Relaxed structures from a DFT study of these cases:
- H2 adsorbed on amorphous WO3 with 4.1 OH per nm² (a model of tungsten's native oxide), carrying the product of O-H* + Ru(cymene)(chd) → O-Ru(chd)(cymene·H)*
- the reaction Ru(chd)(cymene·H)* + H2 → RuH(chd)* + cymene·H2 (with further changes of bonds) on amorphous WO3 with 4.1 OH per nm² (a model of tungsten's native oxide), carrying the product of O-H* + Ru(cymene)(chd) → O-Ru(chd)(cymene·H)*
- the reaction Ru(chd)(cymene·H)* + H2 → Ru(cymene·H)(H2)* + chd on amorphous WO3 with 4.1 OH per nm² (a model of tungsten's native oxide), carrying the product of O-H* + Ru(cymene)(chd) → O-Ru(chd)(cymene·H)*

They can include metastable forms and reference structures, such as a clean host or a free molecule. Learned potentials proposed many of the starting structures, and made any amorphous part.

A slab (C16H30O75RuW24), relaxed in r2SCAN+rVV10 with the first 41 atoms held:
146
Lattice="13 0 0 -6.5 11.2583 0 0 0 32.5" pbc="T T F"
O 9.265 6.312 6
O 4.03 7.802 6.834
O 5.083 1.396 6.901
O 6.802 7.093 6.996
W 8.525 6.497 7.505
O 9.619 2.319 7.848
W 5.19 7.299 7.954
O -4.59 11.031 8.09
O 8.461 4.839 8.161
O -3.351 7.589 8.39
W 5.209 1.922 8.495
O -0.436 8.037 8.541
O 4.078 3.421 8.591
O 6.772 2.964 8.651
O 0 2.267 8.779
O 4.562 5.848 8.786
O 1.914 5.646 9.039
W 8.707 3.062 9.056
O 5.324 8.605 9.173
O 6.236 0.538 9.312
O -2.498 9.727 9.434
O 3.776 1.086 9.534
O 7.17 6.813 9.628
W -1.751 8.041 9.59
W 3.143 4.679 9.686
W -3.952 10.958 9.659
O -5.116 9.355 10.006
O -2.032 6.262 10.066
O 8.383 1.628 10.191
O 9.856 3.882 10.182
O 2.038 3.284 10.321
W 0.402 2.379 10.408
O 1.269 0.734 10.642
W 6.707 8.163 10.662
O -0.513 4.042 10.75
W 7.045 0.512 11.014
O 11.819 1.503 11.228
O 2.555 7.682 11.188
O 1.342 10.29 11.179
O 3.686 5.254 11.291
O -0.996 8.367 11.286
O 5.702 9.834 11.378
W -1.945 4.903 11.49
O 5.253 7.292 11.629
O 5.371 0.193 11.739
O -3.502 10.416 11.786
O 9.202 5.718 11.983
O 7.705 7.859 12.2
W 5.093 11.251 12.227
W 3.58 7.032 12.358
O 7.239 1.671 12.514
O -1.015 6.117 12.459
O 3.239 1.702 12.665
O 3.436 10.984 12.69
O 10.642 3.75 12.783
O 0.591 2.844 12.92
W 3.893 0.158 12.953
W -0.753 8.141 13.157
O -2.74 7.719 13.325
W 8.76 6.755 13.354
O 0.991 8.658 13.365
O 2.35 5.999 13.475
O 3.574 8.445 13.572
O -1.379 9.693 13.645
O 12.509 0.059 13.739
O 7.21 5.863 14.03
O 4.617 5.847 14.102
O 5.322 0.919 14.232
W 6.802 1.928 14.325
O 7.945 0.003 14.437
O 8.585 2.911 14.359
O 6.027 3.485 14.388
W 2.337 9.733 14.408
O -3.692 10.903 14.538
W 0.656 3.258 14.597
O 9.671 5.533 14.606
O 2.54 3.498 14.803
O -0.655 7.166 14.836
O 8.241 8.165 14.847
W 10.078 3.735 14.92
O -0.982 4.038 14.888
O 10.823 1.788 14.993
H -1.453 6.635 14.995
W 3.045 5.314 15.104
O 3.956 10.419 15.322
H 0.42 5.842 15.356
O 1.042 5.09 15.521
W 6.07 5.5 15.451
O 0.368 1.772 15.55
W -4.61 9.76 15.609
W 11.736 0.425 15.704
O 1.774 8.994 15.856
O 6.75 10.411 16.058
O 7.078 1.796 16.238
O 4.414 4.702 16.186
H 2.251 7.533 16.181
O 2.845 6.737 16.251
O 6.068 6.988 16.271
H 7.667 1.107 16.562
H 7.253 3.563 16.635
O 9.901 3.738 16.623
O 7.126 4.537 16.633
O -3.733 9.557 17.058
O 11.497 0.653 17.424
H 4.934 9.143 17.355
H 1.449 1.26 17.558
H 3.438 2.698 17.574
H -0.409 3.042 17.641
H 2.933 10.278 17.552
H 1.988 3.692 17.702
C 2.587 2.937 18.213
C 4.567 9.118 18.378
C 1.778 1.67 18.52
C 3.194 9.799 18.494
H 3.495 0.375 18.556
H 4.495 8.052 18.62
C -0.374 3.109 18.73
H 10.407 3.234 18.681
H 2.405 9.061 18.677
H 0.001 4.118 18.961
H 2.967 3.385 19.136
H 6.624 9.486 19.118
C 2.66 0.637 19.206
C 0.528 2.027 19.283
C 11.243 2.876 19.272
C 5.583 9.731 19.312
H -4.381 10.972 19.417
Ru 11.578 0.648 19.543
C 3.174 10.829 19.593
H 8.766 0.164 19.677
H 3.072 1.03 20.141
H 8.898 2.775 20.532
C 0.328 1.608 20.59
C 11.021 2.525 20.603
C 5.217 10.053 20.631
C 3.914 10.625 20.784
H 1.059 0.974 21.076
C -0.913 1.834 21.262
C 9.699 2.739 21.269
H 5.907 10.016 21.466
H 3.589 10.997 21.749
H 9.707 3.7 21.791
H -4.226 9.943 21.921
H 9.475 1.965 22.004
H 11.954 1.481 22.279
H -4.483 10.066 22.607

A slab (C16H28O75RuW24), relaxed in r2SCAN+rVV10 with the first 41 atoms held:
144
Lattice="13 0 0 -6.5 11.2583 0 0 0 32.5" pbc="T T F"
O 9.265 6.312 6
O 4.03 7.802 6.834
O 5.083 1.396 6.901
O 6.802 7.093 6.996
W 8.525 6.497 7.505
O 9.619 2.319 7.848
W 5.19 7.299 7.954
O -4.59 11.031 8.09
O 8.461 4.839 8.161
O -3.351 7.589 8.39
W 5.209 1.922 8.495
O -0.436 8.037 8.541
O 4.078 3.421 8.591
O 6.772 2.964 8.651
O 0 2.267 8.779
O 4.562 5.848 8.786
O 1.914 5.646 9.039
W 8.707 3.062 9.056
O 5.324 8.605 9.173
O 6.236 0.538 9.312
O -2.498 9.727 9.434
O 3.776 1.086 9.534
O 7.17 6.813 9.628
W -1.751 8.041 9.59
W 3.143 4.679 9.686
W -3.952 10.958 9.659
O -5.116 9.355 10.006
O -2.032 6.262 10.066
O 8.383 1.628 10.191
O 9.856 3.882 10.182
O 2.038 3.284 10.321
W 0.402 2.379 10.408
O 1.269 0.734 10.642
W 6.707 8.163 10.662
O -0.513 4.042 10.75
W 7.045 0.512 11.014
O 11.819 1.503 11.228
O 2.555 7.682 11.188
O 1.342 10.29 11.179
O 3.686 5.254 11.291
O -0.996 8.367 11.286
O 5.702 9.835 11.377
W -1.945 4.903 11.49
O 5.253 7.292 11.628
O 5.371 0.193 11.739
O -3.502 10.415 11.787
O 9.202 5.718 11.982
O 7.705 7.859 12.2
W 5.093 11.251 12.227
W 3.58 7.032 12.358
O 7.239 1.671 12.514
O -1.015 6.117 12.459
O 3.24 1.702 12.665
O 3.437 10.984 12.691
O 10.642 3.75 12.782
O 0.591 2.842 12.919
W 3.893 0.157 12.953
W -0.754 8.141 13.157
O -2.74 7.72 13.324
W 8.76 6.755 13.354
O 0.991 8.659 13.365
O 2.35 6 13.475
O 3.574 8.445 13.572
O -1.379 9.693 13.645
O 12.51 0.059 13.739
O 7.21 5.863 14.03
O 4.617 5.846 14.102
O 5.322 0.919 14.233
W 6.803 1.927 14.325
O 7.945 0.004 14.437
O 8.586 2.911 14.358
O 6.028 3.485 14.387
W 2.337 9.733 14.407
O -3.692 10.904 14.538
W 0.657 3.257 14.596
O 9.672 5.533 14.605
O 2.541 3.499 14.799
O -0.655 7.166 14.835
O 8.242 8.164 14.847
W 10.079 3.734 14.918
O -0.98 4.038 14.886
O 10.825 1.788 14.991
H -1.452 6.633 14.993
W 3.045 5.314 15.104
O 3.957 10.42 15.321
H 0.422 5.839 15.36
O 0.37 1.771 15.55
O 1.044 5.087 15.524
W 6.07 5.5 15.452
W -4.611 9.76 15.609
W 11.737 0.424 15.703
O 1.776 8.994 15.855
O 6.749 10.41 16.057
O 7.081 1.798 16.238
O 4.415 4.701 16.186
H 2.252 7.533 16.18
O 2.845 6.737 16.25
O 6.068 6.987 16.272
H 7.677 1.116 16.562
H 7.253 3.562 16.633
O 9.902 3.737 16.621
O 7.126 4.536 16.632
O -3.733 9.557 17.058
O 11.499 0.655 17.423
H 4.928 9.147 17.357
H 1.456 1.223 17.568
H 3.45 2.651 17.559
H -0.385 3.032 17.635
H 2.928 10.287 17.552
H 2.007 3.656 17.682
C 2.604 2.902 18.199
C 4.56 9.125 18.38
C 1.788 1.644 18.524
C 3.189 9.81 18.495
H 3.499 0.341 18.576
H 4.486 8.059 18.624
C -0.352 3.104 18.723
H 10.431 3.247 18.666
H 2.398 9.075 18.68
H 0.032 4.11 18.952
H 2.991 3.359 19.115
H 6.618 9.49 19.12
C 2.667 0.617 19.223
C 0.539 2.016 19.282
C 11.261 2.886 19.262
C 5.577 9.737 19.313
Ru 11.581 0.653 19.541
H -4.376 10.957 19.452
C 3.172 10.842 19.591
H 8.767 0.18 19.674
H 3.083 1.023 20.15
H 8.914 2.822 20.509
C 0.332 1.605 20.591
C 11.032 2.54 20.593
C 5.211 10.061 20.632
C 3.91 10.636 20.784
H 1.057 0.969 21.083
C -0.91 1.843 21.258
C 9.708 2.764 21.253
H 5.901 10.021 21.468
H 3.585 11.011 21.748
H 9.726 3.716 21.789
H 9.467 1.982 21.974
H 11.95 1.495 22.275

A slab (C16H28O75RuW24), relaxed in r2SCAN+rVV10 with the first 41 atoms held:
144
Lattice="13 0 0 -6.5 11.2583 0 0 0 32.5" pbc="T T F"
O 9.265 6.312 6
O 4.03 7.802 6.834
O 5.082 1.396 6.901
O 6.802 7.093 6.996
W 8.525 6.497 7.505
O 9.619 2.319 7.848
W 5.19 7.299 7.954
O -4.59 11.031 8.09
O 8.461 4.839 8.161
O -3.351 7.589 8.39
W 5.209 1.922 8.495
O -0.436 8.037 8.542
O 4.078 3.421 8.591
O 6.772 2.964 8.651
O 0 2.267 8.779
O 4.562 5.848 8.786
O 1.914 5.646 9.039
W 8.707 3.062 9.056
O 5.324 8.605 9.173
O 6.236 0.538 9.312
O -2.498 9.728 9.434
O 3.776 1.086 9.534
O 7.17 6.813 9.628
W -1.751 8.041 9.59
W 3.144 4.679 9.686
W -3.952 10.958 9.659
O -5.116 9.355 10.006
O -2.032 6.262 10.066
O 8.383 1.628 10.191
O 9.856 3.882 10.182
O 2.038 3.284 10.321
W 0.402 2.379 10.408
O 1.269 0.734 10.642
W 6.707 8.163 10.662
O -0.513 4.042 10.75
W 7.045 0.512 11.014
O 11.819 1.503 11.228
O 2.555 7.682 11.188
O 1.342 10.29 11.179
O 3.686 5.254 11.292
O -0.996 8.367 11.286
O 5.698 9.827 11.359
W -1.939 4.909 11.485
O 5.254 7.288 11.63
O 5.372 0.187 11.738
O -3.504 10.407 11.777
O 9.201 5.729 11.988
O 7.7 7.866 12.214
W 5.107 11.243 12.229
W 3.58 7.031 12.357
O 7.234 1.675 12.512
O -1.016 6.121 12.459
O 3.243 1.701 12.638
O 3.454 10.963 12.721
O 10.635 3.761 12.78
W 3.883 0.155 12.942
O 0.594 2.839 12.939
W -0.736 8.154 13.159
O -2.747 7.731 13.339
W 8.765 6.765 13.357
O 0.99 8.654 13.378
O 2.363 5.979 13.465
O 3.566 8.427 13.588
O 12.565 0.038 13.7
O -1.38 9.699 13.652
O 7.212 5.873 14.05
O 4.631 5.82 14.095
O 5.304 0.923 14.23
W 6.799 1.902 14.322
O 8.58 2.902 14.359
O 6.048 3.475 14.422
W 2.387 9.757 14.441
O 1.43 11.252 14.429
O -3.731 10.922 14.511
W 0.657 3.258 14.614
O 9.675 5.519 14.602
O 2.543 3.487 14.819
O -0.665 7.151 14.832
O 10.856 1.8 14.866
W 10.091 3.702 14.886
O -0.97 4.067 14.883
H -1.442 6.571 14.909
O 8.244 8.187 14.9
W 3.057 5.303 15.097
H 0.446 5.862 15.324
O 3.951 10.442 15.334
W 6.067 5.473 15.446
O 1.059 5.105 15.509
O 0.368 1.786 15.588
W -4.651 9.812 15.611
W 11.728 0.48 15.739
O 1.802 8.994 15.874
O 6.702 10.439 16.086
O 7.103 1.745 16.225
O 4.421 4.676 16.191
O 2.883 6.743 16.218
H 2.315 7.566 16.164
O 6.052 6.946 16.301
H 7.645 1.007 16.522
H 7.339 3.574 16.569
O 9.933 3.716 16.605
O 7.177 4.537 16.636
H -3.254 6.016 16.865
H -1.021 5.399 17.053
O -3.756 9.664 17.059
H -2.744 7.62 17.342
O 11.36 0.829 17.366
C -3.137 6.666 17.736
H 7.667 6.999 17.744
H 1.156 6.266 17.895
H -0.061 7.544 17.879
H 8.828 2.452 18.105
C -0.867 5.526 18.127
H 0.529 3.891 18.249
H 6.481 2.624 18.345
C 0.216 6.593 18.339
H -1.158 3.397 18.42
C 8.531 6.862 18.386
C -0.435 4.171 18.679
C -2.161 6.048 18.695
C 8.469 2.203 19.11
H 8.581 1.115 19.189
C 7.008 2.635 19.297
H 0.386 6.762 19.405
Ru 8.882 4.952 19.584
H 6.269 7.451 19.62
C 8.38 7.121 19.741
H -0.312 4.195 19.766
H 6.048 4.597 19.758
C 6.945 4.01 19.928
H 6.484 1.929 19.952
H 10.426 2.541 20.087
C 9.39 2.86 20.106
C -2.316 6.23 20.055
C 7.098 7.652 20.298
H 7.177 8.737 20.407
C -3.552 6.7 20.602
H -1.544 5.89 20.738
C 7.658 4.209 21.132
C 8.928 3.55 21.234
H 6.872 7.234 21.28
H -3.655 6.816 21.676
H 7.339 4.893 21.911
H 9.58 3.753 22.077

A slab (C6H14O75RuW24), relaxed in r2SCAN+rVV10 with the first 41 atoms held:
120
Lattice="13 0 0 -6.5 11.2583 0 0 0 32.5" pbc="T T F"
O 9.265 6.312 6
O 4.03 7.802 6.834
O 5.082 1.396 6.901
O 6.802 7.093 6.996
W 8.525 6.497 7.505
O 9.619 2.319 7.848
W 5.19 7.299 7.954
O -4.59 11.031 8.09
O 8.461 4.839 8.161
O -3.351 7.589 8.39
W 5.209 1.922 8.495
O -0.436 8.037 8.542
O 4.078 3.421 8.591
O 6.772 2.964 8.651
O 0 2.267 8.779
O 4.562 5.848 8.786
O 1.914 5.646 9.039
W 8.707 3.062 9.056
O 5.324 8.605 9.173
O 6.236 0.538 9.312
O -2.498 9.728 9.434
O 3.776 1.086 9.534
O 7.17 6.813 9.628
W -1.751 8.041 9.59
W 3.144 4.679 9.686
W -3.952 10.958 9.659
O -5.116 9.355 10.006
O -2.032 6.262 10.066
O 8.383 1.628 10.191
O 9.856 3.882 10.182
O 2.038 3.284 10.321
W 0.402 2.379 10.408
O 1.269 0.734 10.642
W 6.707 8.163 10.662
O -0.513 4.042 10.75
W 7.045 0.512 11.014
O 11.819 1.503 11.228
O 2.555 7.682 11.188
O 1.342 10.29 11.179
O 3.686 5.254 11.292
O -0.996 8.367 11.286
O 5.695 9.822 11.374
W -1.937 4.926 11.476
O 5.245 7.284 11.628
O 5.369 0.193 11.738
O -3.506 10.407 11.78
O 9.209 5.732 11.947
O 7.689 7.844 12.202
W 5.098 11.246 12.229
O -1.005 6.121 12.446
W 3.579 7.036 12.36
O 7.235 1.66 12.52
O 3.237 1.691 12.671
O 3.442 10.983 12.727
O 10.642 3.777 12.804
W 3.886 0.142 12.95
O 0.59 2.857 12.968
W -0.723 8.169 13.162
W 8.801 6.757 13.347
O -2.744 7.766 13.281
O 1.002 8.667 13.378
O 2.386 5.978 13.494
O 3.571 8.439 13.583
O 12.544 0.076 13.702
O -1.359 9.716 13.658
O 7.242 5.842 14.054
O 4.652 5.858 14.132
O 5.311 0.924 14.245
W 6.814 1.875 14.334
O 8.616 2.868 14.307
O 6.086 3.464 14.437
O 7.938 0.005 14.467
O 9.719 5.539 14.528
W 2.403 9.766 14.454
O -3.697 10.888 14.529
W 0.673 3.253 14.647
O 2.555 3.493 14.834
W 10.117 3.68 14.817
O -0.683 7.161 14.814
O -0.96 4.055 14.933
H -1.457 6.578 14.905
O 8.254 8.155 14.862
O 10.848 1.818 14.997
W 3.066 5.309 15.133
O 3.969 10.441 15.335
W 6.086 5.462 15.427
H 0.448 5.84 15.404
O 0.382 1.768 15.602
O 1.072 5.092 15.557
W -4.62 9.759 15.612
W 11.765 0.453 15.78
O 1.82 8.983 15.871
O 6.733 10.406 16.06
O 4.442 4.668 16.196
H 2.313 7.556 16.217
O 7.117 1.806 16.251
O 2.885 6.737 16.259
O 6.146 6.9 16.33
O 9.777 3.886 16.545
H 7.707 1.146 16.629
H 7.184 3.435 16.618
O 7.178 4.43 16.667
O -3.737 9.569 17.058
O 11.43 0.729 17.419
Ru 8.792 5.1 17.812
H -4.441 7.818 18.459
H -2.669 5.419 18.593
H 6.536 6.314 18.9
C 8.649 6.839 18.916
C 7.532 6.022 19.21
H -2.227 7.01 19.184
C -3.043 6.307 19.348
H 7.101 3.947 19.603
C 7.889 4.697 19.64
H 9.45 3.539 20.509
C 8.937 4.484 20.71
C -3.056 5.638 20.724
H -2.058 5.284 20.988
H -3.337 6.397 21.458
H 8.455 4.374 21.689

A molecule (C10H16), relaxed in r2SCAN+rVV10:
26
C10H16
H -0.701 0.468 -1.968
C 2.901 -0.909 -0.482
C 1.745 -0.148 -1.115
C 2.187 1.275 -1.487
C 0.498 -0.108 -0.275
C -0.724 0.542 -0.877
C -2.017 -0.056 -0.335
C -1.996 -0.174 1.166
C -3.298 -0.13 1.888
C -0.816 -0.407 1.763
C 0.415 -0.528 0.998
H 2.617 -1.93 -0.224
H 3.245 -0.412 0.429
H 3.745 -0.954 -1.171
H 1.479 -0.656 -2.054
H 2.461 1.829 -0.586
H 3.055 1.246 -2.149
H 1.396 1.828 -1.996
H -0.698 1.616 -0.642
H -2.874 0.539 -0.662
H -3.174 -0.312 2.956
H -3.988 -0.882 1.489
H -3.792 0.838 1.758
H -0.774 -0.556 2.837
H 1.278 -0.955 1.495
H -2.168 -1.064 -0.754

A slab (C16H28O75RuW24), relaxed in r2SCAN+rVV10 with the first 41 atoms held:
144
Lattice="13 0 0 -6.5 11.2583 0 0 0 32.5" pbc="T T F"
O 9.265 6.312 6
O 4.03 7.802 6.834
O 5.082 1.396 6.901
O 6.802 7.093 6.996
W 8.525 6.497 7.505
O 9.619 2.319 7.848
W 5.19 7.299 7.954
O -4.59 11.031 8.09
O 8.461 4.839 8.161
O -3.351 7.589 8.39
W 5.209 1.922 8.495
O -0.436 8.037 8.542
O 4.078 3.421 8.591
O 6.772 2.964 8.651
O 0 2.267 8.779
O 4.562 5.848 8.786
O 1.914 5.646 9.039
W 8.707 3.062 9.056
O 5.324 8.605 9.173
O 6.236 0.538 9.312
O -2.498 9.728 9.434
O 3.776 1.086 9.534
O 7.17 6.813 9.628
W -1.751 8.041 9.59
W 3.144 4.679 9.686
W -3.952 10.958 9.659
O -5.116 9.355 10.006
O -2.032 6.262 10.066
O 8.383 1.628 10.191
O 9.856 3.882 10.182
O 2.038 3.284 10.321
W 0.402 2.379 10.408
O 1.269 0.734 10.642
W 6.707 8.163 10.662
O -0.513 4.042 10.75
W 7.045 0.512 11.014
O 11.819 1.503 11.228
O 2.555 7.682 11.188
O 1.342 10.29 11.179
O 3.686 5.254 11.292
O -0.996 8.367 11.286
O 5.702 9.834 11.378
W -1.944 4.902 11.491
O 5.253 7.291 11.628
O 5.371 0.194 11.738
O -3.502 10.416 11.787
O 9.202 5.718 11.983
O 7.706 7.859 12.2
W 5.091 11.251 12.226
W 3.581 7.033 12.358
O 7.241 1.669 12.515
O -1.014 6.117 12.459
O 3.239 1.703 12.667
O 3.435 10.985 12.69
O 10.643 3.75 12.784
O 0.591 2.844 12.922
W 3.893 0.158 12.954
W -0.754 8.141 13.156
O -2.739 7.719 13.325
W 8.76 6.755 13.354
O 0.991 8.659 13.363
O 2.35 6 13.475
O 3.575 8.445 13.572
O -1.38 9.693 13.645
O 12.507 0.061 13.739
O 7.21 5.862 14.029
O 4.616 5.846 14.102
O 5.323 0.919 14.232
W 6.803 1.928 14.326
O 7.945 0.004 14.439
O 8.585 2.911 14.361
O 6.027 3.485 14.387
W 2.336 9.732 14.407
O -3.689 10.903 14.54
W 0.656 3.257 14.599
O 9.672 5.534 14.607
O 2.54 3.498 14.805
O -0.653 7.166 14.836
O 8.243 8.164 14.848
W 10.078 3.736 14.923
O -0.982 4.037 14.889
O 10.821 1.788 14.998
H -1.452 6.637 14.996
W 3.044 5.314 15.104
O 3.956 10.417 15.32
H 0.42 5.843 15.351
O 1.041 5.091 15.518
W 6.07 5.499 15.45
O 0.366 1.771 15.552
W -4.61 9.76 15.61
W 11.735 0.423 15.704
O 1.773 8.992 15.854
O 6.75 10.41 16.054
O 7.077 1.797 16.239
O 4.415 4.703 16.186
H 2.251 7.532 16.181
O 2.845 6.737 16.252
O 6.069 6.988 16.269
H 7.662 1.106 16.565
H 7.252 3.562 16.636
O 9.901 3.739 16.626
O 7.126 4.536 16.633
O -3.736 9.558 17.062
H 4.953 9.126 17.335
O 11.497 0.641 17.426
H 1.452 1.268 17.558
H 3.422 2.736 17.576
H 2.944 10.241 17.558
H -0.43 3.031 17.65
H 1.955 3.707 17.697
C 2.566 2.962 18.211
C 4.596 9.091 18.362
H 3.512 0.414 18.546
C 1.777 1.683 18.519
C 3.218 9.757 18.494
H 4.539 8.023 18.597
C -0.394 3.093 18.739
H 10.386 3.191 18.695
H 2.437 9.01 18.678
H -0.031 4.106 18.974
H 2.935 3.42 19.134
H 6.657 9.48 19.082
C 2.679 0.664 19.202
C 0.524 2.021 19.286
C 11.227 2.841 19.283
C 5.615 9.709 19.29
H -4.345 10.991 19.422
Ru 11.588 0.617 19.544
C 3.198 10.778 19.601
H 8.784 0.101 19.7
H 3.093 1.067 20.131
H 8.885 2.695 20.549
C 0.331 1.593 20.591
C 11.013 2.482 20.614
C 5.258 10.015 20.615
C 3.95 10.57 20.785
H 1.071 0.966 21.072
C -0.912 1.801 21.266
C 9.689 2.674 21.284
H 5.956 9.977 21.444
H 9.681 3.635 21.805
H 3.629 10.929 21.756
H 9.482 1.896 22.02
H 11.962 1.442 22.282
